First-principles data

## bare NiSi(010), in the setting Pnma, whose b is the shortest axis, N atom (bonded to H, C and Si, and to Si of the surface) of intact adsorbed SiH2(NHtBu)2, coverage 0.44 per nm²
r2SCAN+rVV10 results
remark: the thin slab distorts; the surface is metastable, as it has a lower form
interatomic distance between bonded N and H atoms: 1.03 Å
interatomic distance between bonded N and C atoms: 1.53 Å
interatomic distance between bonded N and Si atoms: 1.89 Å
distance from adsorbate N to the bonded surface Si atom: 1.96 Å
height h above the top non-H atom of the adsorbate-free slab: 1.8 Å